DFT results

Calculations on CaMgTe2 (space group P4/nmm) with r2SCAN+rVV10 yield a cell volume per atom of 29.1 A^3/atom.

With r2SCAN+U+rVV10, we obtain for RbMnO2 (space group Pmn2_1, No. 31) a magnetization M of 0.00 μB/atom.

Calculations on K2NiVF6 (space group P4/mmm, No. 123) with r2SCAN+U+rVV10 yield a heat of formation of -2.88 eV per atom.

With r2SCAN meta-GGA, we obtain for Cu2ZnPdO4 (space group C2/c) a D_calc of 6.60 g/cc and a cohesive energy of the solid of 3.98 eV per atom.

Calculations on Cs3SnF5 (space group Pm) with HSE06 hybrid DFT yield a theoretical E_gap of 4.42 eV.

Calculations on Os7Si (space group P-6m2) with r2SCAN meta-GGA (remark: the magnetic order is undecided) yield a magnetization M of 0.07 μB/atom.

With r2SCAN meta-GGA, we obtain for Sr2MnOsO6 (space group C2/c, No. 15) a maximum local magnetic moment of 3.14 μB, a saturation magnetisation μ_0M_s of 0.10 T and a FM stabilisation energy against the most favourable competing order of -138 meV per magnetic atom.

With r2SCAN meta-GGA, we obtain for TiNbZn (space group P6_3/mmc, No. 194) a D_calc of 7.00 g/cc, a ΔE vs. competing phases of 146 meV atom⁻¹, a cohesive energy of the solid of 4.21 eV per atom and a D(EF) of 1.01 per eV per atom.

With GGA-PBE, we obtain for AgBiCr2O8 (space group I-4, No. 82) a D_calc of 5.85 g/cc, a ΔE vs. competing phases of 13 meV atom⁻¹ and a cohesive energy of the solid of 4.64 eV per atom.

Calculations on CoNb2S4 (space group Pc, No. 7) with r2SCAN+rVV10 yield a heat of formation of -1.11 eV per atom.

Calculations on RbOCN (space group P4mm) with r2SCAN meta-GGA yield a magnetization M of 0.00 μB/atom.

Calculations on Sr2Fe3O6Cl (space group P-42_1m, No. 113) with r2SCAN meta-GGA yield a magnetization M of 0.00 μB/atom.

Calculations on CaMnSi2O6 (space group C2, No. 5) with r2SCAN+U yield a FM stabilisation energy against the most favourable competing order of -9.4 meV per magnetic atom.

With r2SCAN+U, we obtain for Cs2U3Ge2O13 (space group R-3m) (remark: the magnetic order is undecided) a maximum local magnetic moment of 0.89 μB, a saturation magnetisation μ_0M_s of 0.06 T and a FM stabilisation energy against the most favourable competing order of 0.0 meV per magnetic atom.

Calculations on Hf5TaGa4 (space group P4/m) with r2SCAN meta-GGA yield a D_calc of 12.04 g/cc, a cohesive energy of the solid of 5.61 eV per atom and a D(EF) of 0.79 per eV per atom.

With r2SCAN meta-GGA, we obtain for ReO2 (space group I4/m) a D_calc of 10.63 g/cc, a ΔE vs. competing phases of 143 meV atom⁻¹, a cohesive energy of the solid of 5.91 eV per atom and a D(EF) of 0.17 per eV per atom. As measured, ReO2 (phase not stated) has a density of 11.4 g/cm³ (298 K).